Q: What does HSE06 hybrid DFT give for MoRe2Se4 [P1]?
A: The theoretical minimum direct band gap is 1.85 eV.

Q: What does HSE06 hybrid DFT give for monoclinic Zr<sub>3</sub>Te<sub>2</sub>S<sub>4</sub> [C2/m]?
A: The volume per atom is 29 A^3/atom.

Task: estimate the r2SCAN meta-GGA result for tetragonal CdCuAgSiTe<sub>4</sub> [I-4].
Answer: density 5.75 g/cm^3, energy relative to the most stable decomposition products 10 meV per atom and cohesive energy E<sub>c</sub> 2.92 eV atom⁻¹

Task: estimate the r2SCAN meta-GGA result for the (31-1) surface of Pd7In5 [C2/m].
Answer: surface energy per unit area 1.0 J m-2

Task: estimate the r2SCAN+rVV10 result for monoclinic HgPb<sub>2</sub>O<sub>2</sub>I<sub>2</sub> [C2/m].
Answer: heat of formation -0.9 eV atom⁻¹

Q: What does r2SCAN+rVV10 give for trigonal TaTeS [P3m1]?
A: The net spin moment is 0.0 μB per atom.

Task: estimate the r2SCAN meta-GGA result for ErCu6Al6 [Immm].
Answer: fully quasi-harmonic mean linear thermal expansivity at T = 300 K computed with r2SCAN 13.9 ×10⁻⁶ K⁻¹ and degree of cancellation of the positive thermal expansivity contribution by negative-γ phonon modes at T = 300 K (r2SCAN meta-GGA) 0.00 %

Q: What does r2SCAN meta-GGA give for the (111) surface plane of cubic AlDy [Pm-3m]?
A: The surface energy per unit area is 1.3 J m-2.